According to r2SCAN with HSE06 band edges, the NiSi/4H-SiC (0001) contact (remark: this method failed its lab check) has an n-SBH of 1.35 eV and a p-SBH of 1.79 eV. At the r2SCAN+rVV10 with HSE06 band edges level, Rh (001)/Li2O (111) shows an n-SBH of 4.17 eV. At the r2SCAN with hybrid band edges level, amorphous Ba0.5P0.5O1.5N0.17/GaN (remark: a learned potential made the glass; this method failed a lab check: barrier for electrons) shows a conduction band offset (Ba0.5P0.5O1.5N0.17 relative to GaN) of 3.318 eV. At the r2SCAN with HSE06 band edges level, the TiRe/GaSb (001) contact (remark: this method failed its lab check) shows an n-SBH of 0.66 eV and a p-SBH of -0.13 eV. According to r2SCAN with HSE06 band edges, the WIr3/Si (110) contact (remark: this method failed its lab check) has an n-SBH of 0.47 eV and a p-SBH of 0.65 eV. According to r2SCAN with HSE06 band edges, the Zr5Pb3/6H-SiC (000-1) contact (remark: this method failed its lab check) has an n-SBH of 1.42 eV and a p-SBH of 1.49 eV. At the r2SCAN with HSE06 band edges level, the CuGa2/BeTe (001) contact (remark: this method failed its lab check) shows an n-SBH of 1.63 eV and a p-SBH of 0.78 eV. According to r2SCAN+rVV10 with HSE06 band edges, Pnma ZrPtGe (001)/I4/mmm KAgO (110) (remark: this method failed a lab check: a barrier's change between two metals on one substrate) has an n-SBH of 0.46 eV and a p-SBH of 2.50 eV. At the r2SCAN with HSE06 band edges level, the Li/InAlAs2 (110) contact (remark: this method failed a lab check: a barrier's change between two contacts on one III–V crystal; this method failed a lab check: a barrier's change between two nitrides or other such compounds on Si or Ge) shows an n-SBH of -0.16 eV and a p-SBH of 1.52 eV. According to r2SCAN+rVV10 with HSE06 band edges, RuAl (110)/La2SiO5 (100) has an n-SBH of 2.83 eV. According to r2SCAN with hybrid band edges, amorphous B0.9Nb0.1O1.6/GaN (remark: a learned potential made the glass; this method failed a lab check: barrier for electrons) has a conduction band offset (B0.9Nb0.1O1.6 relative to GaN) of 2.529 eV. At the r2SCAN with HSE06 band edges level, the YB12/SiGe (110) contact (remark: this method failed its lab check) shows an n-SBH of 0.83 eV and a p-SBH of 0.20 eV. At the r2SCAN+rVV10 with HSE06 band edges level, CuAu (101)/ZrSiO4 (101) shows an n-SBH of 3.35 eV. According to r2SCAN+rVV10 with HSE06 band edges, Fm-3m LaMg3 (111)/R-3 CaSnF6 (01-12) (remark: this method failed a lab check: a barrier's change between two metals on one substrate) has an n-SBH of 0.50 eV and a p-SBH of 7.47 eV. At the r2SCAN+rVV10 with HSE06 band edges level, Cu3Au (111)/diamond-structured C (001) shows an n-SBH of 4.42 eV. At the r2SCAN with hybrid band edges level, amorphous Sc0.6Si0.4O1.7/GaN (remark: a learned potential made the glass; this method failed a lab check: barrier for electrons) shows a conduction band offset (Sc0.6Si0.4O1.7 relative to GaN) of 2.84 eV. According to r2SCAN+rVV10 with HSE06 band edges, Au(001) on SiC(11−20) (4H structure) has an n-SBH of 1.66 eV. Experimentally, Au on SiC (6H) has a Schottky barrier for electrons of 1.4 eV (n-type, Schottky diode). According to r2SCAN+rVV10 with HSE06 band edges, I4/mmm VNi3(101) on P21/c Sr2B2O5(001) (remark: this method failed a lab check: a barrier's change between two metals on one substrate) has an n-SBH of 1.11 eV and a p-SBH of 5.06 eV. According to HSE06, Pt substituting for Au at the Au(001)/InP(001) interface (1.43×10¹⁴ cm⁻²) (remark: an idealized interface; the same calculation in r2SCAN failed its lab check on Si and Ge) has an electron Schottky barrier height of 0.50 eV and a SBH for holes of 0.85 eV. At the r2SCAN+rVV10 with HSE06 band edges level, Fd-3m TiW (100) [bcc (100)]/Fm-3m SrSe (100) (remark: this method failed a lab check: a barrier's change between two metals on one substrate) shows an n-SBH of 0.44 eV and a p-SBH of 2.50 eV. According to r2SCAN+rVV10 with HSE06 band edges, Fm-3m HoS(100) on Fddd Ag2SO4(011) (remark: this method failed a lab check: a barrier's change between two metals on one substrate; 4f levels left out) has an n-SBH of 0.60 eV and a p-SBH of 2.56 eV. At the r2SCAN+rVV10 with HSE06 band edges level, P42/mnm TaO2(110) on Pm-3m LaAlO3(110) (remark: this method failed a lab check: a barrier's change between two metals on one substrate) shows an n-SBH of 0.86 eV and a p-SBH of 4.01 eV. According to r2SCAN+rVV10 with HSE06 band edges, Be(0001) on LaAlO3(10−14) (rhombohedral perovskite structure) has an n-SBH of 1.53 eV. According to r2SCAN with HSE06 band edges, the Nb3In/diamond (111) contact (remark: this method failed its lab check) has an n-SBH of 4.00 eV and a p-SBH of 1.29 eV. According to r2SCAN with HSE06 band edges, the Mo3Si/Si (001) contact, with Zn segregation (remark: this method failed its lab check) has an n-SBH of 0.54 eV and a p-SBH of 0.58 eV. At the r2SCAN+rVV10 with HSE06 band edges level, Fd-3m YNi2 (110)/I-42m Cu2ZnGeSe4 (101) (remark: this method failed a lab check: a barrier's change between two metals on one substrate) shows an n-SBH of 0.05 eV and a p-SBH of 0.74 eV. According to r2SCAN+rVV10 with HSE06 band edges, Hf (0001)/YF3 (111) has an n-SBH of 2.87 eV. According to r2SCAN with HSE06 band edges, the Rh3Te2/ZnO (10-10) contact (remark: this method failed its lab check) has an n-SBH of 0.34 eV and a p-SBH of 2.16 eV. At the r2SCAN with HSE06 band edges level, the Lu3Si5/Si (001) contact, with Cl segregation (remark: this method failed its lab check) shows an n-SBH of 0.01 eV and a p-SBH of 1.10 eV. At the r2SCAN+rVV10 with HSE06 band edges level, I41md NbAs (101)/P-6m2 GaSe (0001) (remark: this method failed a lab check: a barrier's change between two metals on one substrate) shows an n-SBH of 0.45 eV and a p-SBH of 1.33 eV. According to r2SCAN+rVV10 with HSE06 band edges, P-6m2 NbN (10-10)/I-4 Cu2ZnSnSe4 (100) (remark: this method failed a lab check: a barrier's change between two metals on one substrate) has an n-SBH of 0.07 eV and a p-SBH of 0.69 eV. At the r2SCAN+rVV10 with HSE06 band edges level, C2/m CuAl (11-2)/P42/mnm FeGa3 (101) (remark: this method failed a lab check: a barrier's change between two metals on one substrate) shows an n-SBH of 0.52 eV and a p-SBH of 0.40 eV.